Q: What does hybrid DFT (HSE06) give for a P_Si-V_O pair in low quartz (silicon dioxide) (in its lowest form at each charge) (remark: depends on the cell's size; not checked against measurements)?
A: The shift of the defect formation energy on -1.5% hydrostatic volume change, q = -1, Fermi level pinned at the valence band maximum is -30 meV, the shift of the defect formation energy on +1.5% hydrostatic volume change, q = -1, Fermi level pinned at the valence band maximum is 40 meV, the change in defect formation energy at -2% biaxial strain in the (001) plane for charge state -1, with the Fermi level at the VBM is 104 meV, the change in defect formation energy at -1% strain under uniaxial stress along [100] for charge state -1, most favorable orientation, Fermi level at the VBM is -17 meV and the change in defect formation energy at +1% strain under uniaxial stress along [100] for charge state -1, most favorable orientation, Fermi level at the VBM is -75 meV.

Task: estimate the hybrid DFT (HSE06) result for an O_N-O_N pair in β-silicon nitride (in its lowest form at each charge) (remark: the pair may not be bound; not checked against measurements).
Answer: shift of the defect formation energy on -1.5% hydrostatic volume change, q = +2, Fermi level pinned at the valence band maximum -51 meV, shift of the defect formation energy on +1.5% hydrostatic volume change, q = +2, Fermi level pinned at the valence band maximum 45 meV, change in defect formation energy at -2% biaxial strain in the (001) plane for charge state +2, with the Fermi level at the VBM -155 meV, change in defect formation energy at +2% biaxial strain in the (001) plane for charge state +2, with the Fermi level at the VBM 85 meV, change in defect formation energy at -1% strain under uniaxial stress along [100] for charge state +2, most favorable orientation, Fermi level at the VBM -15 meV and change in defect formation energy at +1% strain under uniaxial stress along [100] for charge state +2, most favorable orientation, Fermi level at the VBM 18 meV

Task: estimate the hybrid DFT (HSE06) result for an As_C-N_C pair in C (carbon) in Fd-3m (in its lowest form at each charge).
Answer: hydrostatic strain-induced shift in formation energy for charge state q = 0 at ΔV/V = -1.5% 543 meV, hydrostatic strain-induced shift in formation energy for charge state q = 0 at ΔV/V = +1.5% -531 meV, formation energy shift for q = 0 under -2% in-plane biaxial strain on (001), energetically preferred orientation 666 meV, formation energy shift for q = 0 under +2% in-plane biaxial strain on (001), energetically preferred orientation -1525 meV, formation enthalpy change of the defect in charge state 0 with uniaxial loading along [110] to -1% strain, preferred orientation 78 meV and formation enthalpy change of the defect in charge state 0 with uniaxial loading along [110] to +1% strain, preferred orientation -508 meV

Q: What does hybrid DFT (HSE06) give for F_O in cubic yttria in Ia-3 (in its lowest form at each charge) (remark: not checked against measurements)?
A: The shift of the defect formation energy on -1.5% hydrostatic volume change, q = -1, Fermi level pinned at the valence band maximum is 86 meV, the shift of the defect formation energy on +1.5% hydrostatic volume change, q = -1, Fermi level pinned at the valence band maximum is -87 meV, the formation energy shift for q = -1 at E_F = E_V under -2% in-plane biaxial strain on (001), energetically preferred orientation is 81 meV, the formation energy shift for q = -1 at E_F = E_V under +2% in-plane biaxial strain on (001), energetically preferred orientation is -182 meV, the change in defect formation energy at -1% strain under uniaxial stress along [110] for charge state -1, most favorable orientation, Fermi level at the VBM is 9 meV and the change in defect formation energy at +1% strain under uniaxial stress along [110] for charge state -1, most favorable orientation, Fermi level at the VBM is -38 meV.